First-principles data

[ωB97M-V//PBE0-D3(BJ)] gaseous Mn(MeCp)2 (remark: a ground state's spin is unsure): energy of the sextet relative to the doublet = 10.6 kJ/mol